Computed values

[G0W0@ωB97X-D3(BJ)//ωB97X-D3(BJ)] gaseous SnCl2(NEtMe), name: dichloro(ethylmethylamido)tin (remark: not checked against measurements): binding energy of occupied level 7, counted from the highest, with levels of like energy grouped = 11.4 eV, binding energy of occupied level 8, counted from the highest, with levels of like energy grouped = 11.9 eV, binding energy of occupied level 9, counted from the highest, with levels of like energy grouped = 12.1 eV, binding energy of occupied level 10, counted from the highest, with levels of like energy grouped = 12.4 eV, binding energy of occupied level 11, counted from the highest, with levels of like energy grouped = 13.5 eV, binding energy of occupied level 12, counted from the highest, with levels of like energy grouped = 14.0 eV
[G0W0@ωB97X-D3(BJ)//ωB97X-D3(BJ)] gaseous LaPhCl2, name: dichloro(phenyl)lanthanum (remark: not checked against measurements): binding energy of occupied level 7, counted from the highest, with levels of like energy grouped = 11.8 eV, binding energy of occupied level 8, counted from the highest, with levels of like energy grouped = 12.5 eV, binding energy of occupied level 9, counted from the highest, with levels of like energy grouped = 12.8 eV, binding energy of occupied level 10, counted from the highest, with levels of like energy grouped = 13.6 eV, binding energy of occupied level 11, counted from the highest, with levels of like energy grouped = 14.8 eV, binding energy of occupied level 12, counted from the highest, with levels of like energy grouped = 15.2 eV
[G0W0@ωB97X-D3(BJ)//ωB97X-D3(BJ)] gaseous BiO, name: bismuth monoxide (remark: not checked against measurements): binding energy of occupied level 7, counted from the highest, with levels of like energy grouped = 17.5 eV, binding energy of occupied level 8, counted from the highest, with levels of like energy grouped = 18.3 eV, binding energy of occupied level 9, counted from the highest, with levels of like energy grouped = 26.7 eV, binding energy of occupied level 10, counted from the highest, with levels of like energy grouped = 27.2 eV
[G0W0@ωB97X-D3(BJ)//ωB97X-D3(BJ)] gaseous Si(NH2)(NMe2)2, name: amidobis(dimethylamido)silicon (remark: not checked against measurements): binding energy of occupied level 7, counted from the highest, with levels of like energy grouped = 12.2 eV, binding energy of occupied level 8, counted from the highest, with levels of like energy grouped = 12.7 eV, binding energy of occupied level 9, counted from the highest, with levels of like energy grouped = 13.0 eV, binding energy of occupied level 10, counted from the highest, with levels of like energy grouped = 13.7 eV, binding energy of occupied level 11, counted from the highest, with levels of like energy grouped = 14.6 eV, binding energy of occupied level 12, counted from the highest, with levels of like energy grouped = 15.0 eV
[G0W0@ωB97X-D3(BJ)//ωB97X-D3(BJ)] gaseous TaI2, name: tantalum diiodide (remark: not checked against measurements; a ground state's spin is unsure): binding energy of occupied level 7, counted from the highest, with levels of like energy grouped = 21.0 eV
[G0W0@ωB97X-D3(BJ)//ωB97X-D3(BJ)] gaseous WFCl, name: chlorofluorotungsten (remark: not checked against measurements; a ground state's spin is unsure): binding energy of occupied level 7, counted from the highest, with levels of like energy grouped = 17.2 eV, binding energy of occupied level 8, counted from the highest, with levels of like energy grouped = 25.7 eV, binding energy of occupied level 9, counted from the highest, with levels of like energy grouped = 36.6 eV
[G0W0@ωB97X-D3(BJ)//ωB97X-D3(BJ)] gaseous AsH2(CF3), name: (trifluoromethyl)arsine: binding energy of occupied level 7, counted from the highest, with levels of like energy grouped = 18.5 eV
[G0W0@ωB97X-D3(BJ)//ωB97X-D3(BJ)] gaseous SiCl3(NiPr2), name: trichloro(diisopropylamino)silane: binding energy of occupied level 7, counted from the highest, with levels of like energy grouped = 12.5 eV, binding energy of occupied level 8, counted from the highest, with levels of like energy grouped = 12.6 eV, binding energy of occupied level 9, counted from the highest, with levels of like energy grouped = 12.8 eV, binding energy of occupied level 10, counted from the highest, with levels of like energy grouped = 13.0 eV, binding energy of occupied level 11, counted from the highest, with levels of like energy grouped = 13.9 eV, binding energy of occupied level 12, counted from the highest, with levels of like energy grouped = 14.4 eV